First-principles data

We ran B3LYP-D4/C-PCM on the aqueous cleavage of the Si-H bond of Si(BH3⁻)(SiH3)(OH)-H (a cluster model of silicon with boron) by water (3 further explicit waters, in pure water, direct path with no adduct) (remark: this method missed its lab check) and found that its G(top) − G(bottom) at 25 °C for the two points that set the ωB97M-V barrier is 154.6 kJ mol⁻¹.

We ran r²SCAN ΔSCF on r²SCAN+rVV10 geometries on a Ga atom (in Cl2Ga; bonded to 2 Cl, and to 2 Ir of the surface) of reacted GaCl3 (split into Cl2Ga (on Ir) and Cl (on Ir)) on adsorbate-free Ir(111) (surface coverage 0.98 nm⁻²) (remark: its lab check passed, but had no case like this; its calibration, in a metal, may not carry over; other products may be lower) and found that its BE(Ga 2p3/2) relative to the Fermi edge with single-line experimental calibration is 1116.51 eV.

We ran transition-state theory on rev-vdW-DF2//r²SCAN+rVV10 on the reaction MoCl5 → MoCl4* + Cl* at a full inhibitor layer of (dimethylamino)trimethylsilane (bound by SiMe3(NMe2) → SiC5H14N* + ½ H2; 1.8 per nm²), less one molecule per cell, on clean platinum (111) surface (cell footprint 1.67 nm², gas pressure set to 10 Pa) (remark: not checked against measurements; an unconfirmed saddle; with estimated vibrations) and found that its log10 kr (reverse reaction, kr in s⁻¹) at 400 °C is 11.3.

We ran r²SCAN ΔSCF on r²SCAN+rVV10 geometries on an O atom (bonded to C, and to Hf of the surface) of intact adsorbed CF3COOH on amorphous HfO2 with 6.7 OH groups/nm² (surface coverage 0.84 nm⁻²) (remark: its lab check passed, but had no case like this; one small patch, and a learned potential made the glass; at best metastable, as a reacted form is lower; a bond of the surface opens) and found that its O 1s XPS peak position on a binding-energy scale zeroed at the adsorbate-free surface's vacuum level and calibrated with one measured line is 535.93 eV, its ΔEB(O 1s) relative to the substrate line is 1.58 eV, its initial-state part of BE(O 1s) − BE(substrate O 1s) is 0.44 eV and its ΔBE_final(O 1s) vs. substrate peak is 1.14 eV.

When C5HF6O2⁻ binding to [In(H2O)6]³⁺ in water to give [In(C5HF6O2)(H2O)4]²⁺ with release of 2 H2O (ligand, in any protonation state: hexafluoroacetylacetonate) is calculated with LC-ωPBE-D3(BJ)/SMD//B3LYP-D4 with no outer waters (remark: the same calculation in ωB97M-V/SMD missed its lab check; the method's mean absolute error on like measurements is 8.8 log units), the log10 of the association constant at 25 °C is 8.2.

We ran scalar-relativistic r²SCAN on the Cl + Zr system (two neutral atoms in free space) (energies in the center-of-mass system, classical scattering by the repulsive branch of the lowest state identified) (remark: not checked against measurements) and found that its diffusion cross section at 100 eV is 4.07 Å², its diffusion cross section at 300 eV is 2.45 Å², its diffusion cross section at 1000 eV is 1.20 Å² and its diffusion cross section at 3000 eV is 0.574 Å².

When the point defect Cu_Ti in RuTi [Pm-3m, No. 221] is calculated with DFT (r2SCAN), the Cu Bader charge is -0.13 e, the magnetic moment on the Cu atom is 0.0 μ_B, the defect relaxation volume is -3.3 Å³, the closest Cu-Ru contact is 2.70 Å and the closest Cu-Ti contact is 2.96 Å.

When gaseous IrF6 is calculated with PBE0-D3(BJ), the dipole moment is 0.00 D, the highest occupied molecular orbital (HOMO) energy is -11.24 eV, the calculated HOMO/LUMO gap, ΔEH-L is 4.10 eV, the E_ZPE is 39.3 kJ mol⁻¹, the S°(298 K) is 355 J/(mol K) and the harmonic wavenumber of the most intense infrared absorption is 734 1/cm.

When a C atom (in C6H6N; bonded to H and 2 C; one of 5 alike) of the adsorbed product of the step OH* + aniline → NHPh* + H2O on hydroxyl-terminated MgO(111) with 13.1 bridging OH groups per square nanometer (surface coverage 1.09 nm⁻²) is calculated with r²SCAN on r²SCAN+rVV10 geometries (remark: the product may have lower forms), the C Bader charge (ground state) is -0.13 e, the q_Bader(C) with the core hole (hole charge included) is -1.25 e, the gain in QTAIM electron population of the adsorbate due to the core hole (exaggerates the charge transfer) is 0.11 and the spread of the C 1s initial-state shifts across like atoms (highest minus lowest) is 0.37 eV.

When the reaction O-H* + Mo(NtBu)2(NMe2)2 → O-Mo(NtBu)2(NMe2)* + HNMe2 (Mo(NtBu)2(NMe2)2 = bis(tert-butylimido)bis(dimethylamido)molybdenum) on amorphous Ta2O5 with 4.7 OH per nm² (1.27 nm² cell, gas at 10 Pa) is calculated with transition-state theory on r²SCAN+rVV10 (remark: this method missed its lab check on sticking probabilities; a lower, reacted state exists; an upper limit; no saddle was found; one patch of a glass that a learned potential made; the slab has a lower form), the log10 γ (γ = reaction probability per collision) at 250 °C is 0.0.

When the point defect Si_Hf in ordered Hf0.5Zr0.5O2 [Pc, No. 7] (ordered alloy, ground-state structure in each charge state) is calculated with DFT (r2SCAN) (remark: not checked against measurements), the relaxation volume for q = +1, EF at the VBM is 6.3 Å³ and the relaxation volume ΔV_rel of the +1 charge state, Fermi energy at the conduction band edge is 8.4 Å³.

We ran DFT (r2SCAN) on an In atom (bonded to 6 O at 2.09 to 2.47 Å) in a-In–Ga–Zn–O with cation ratio In:Ga:Zn = 1:2:1 (quenched sample no. 3, free of defects) (remark: such values missed their lab check, which had only other elements; a learned potential made the glass; the sign means little, as η is near 1) and found that its ¹¹⁵In nuclear quadrupole coupling constant (C_Q) is -120 MHz and its EFG asymmetry parameter η is 0.96.